Computed values

r²SCAN+rVV10 predicts that hexagonal SrPd5(0001)/cubic La(111) has an interfacial work of separation of 4.09 J/m², a shortest interfacial contact distance of 2.64 Å and a contact potential of 1.67 eV.
r²SCAN+rVV10 with HSE06 band edges gives the half-Heusler LiZnP(110)/rhombohedral Ga7Te10(01-12) interface a valence band lineup (LiZnP measured from Ga7Te10) of -0.171 eV and a conduction band lineup (LiZnP measured from Ga7Te10) of 0.194 eV.
r²SCAN predicts that Fe2Y2C3 (No. 12) has a theoretical density of 5.86 g/cc, an energy relative to competing phases of 103 meV/atom, a crystal binding energy relative to isolated atoms of 6.00 eV per atom and a total DOS at the Fermi energy of 0.40 per eV per atom.
r²SCAN+rVV10 gives fluorite-type PtIn2(111)/tetragonal Ba2ZnN2(101), fit 2 (remark: this method failed a lab check: work of separation) an interfacial work of separation of 1.09 J/m².